Calculated properties

formula; symmetry; method; minimum optical phonon frequency ω_min at the Γ point (imaginary modes negative) [cm-1]
Zr2Ge; P4/nmm; hybrid DFT (HSE06); 114.4